Calculations on tetragonal Zn2SiTe4 in I-42m, #121 with r²SCAN's bands fitted to HSE06's (with spin-orbit coupling) yield a band-gap energy of the bands employed, from HSE06 with spin-orbit coupling (SOC) of 1.79 eV. Calculations on orthorhombic Ag2CdGeS4 in Pna2_1, #33 with r²SCAN's bands fitted to HSE06's (with spin-orbit coupling) yield a band-gap energy of the bands employed, from HSE06 with spin-orbit coupling (SOC) of 2.02 eV. Calculations on orthorhombic CdBeS2 in Pna2_1, #33 with r²SCAN's bands fitted to HSE06's (with spin-orbit coupling) yield a band-gap energy of the bands employed, from HSE06 with spin-orbit coupling (SOC) of 3.62 eV. With r²SCAN's bands fitted to HSE06's (with spin-orbit coupling), we obtain for monoclinic Tl2BiSbTe4 in P2/m, #10 a band-gap energy of the bands employed, from HSE06 with spin-orbit coupling (SOC) of 0.09 eV.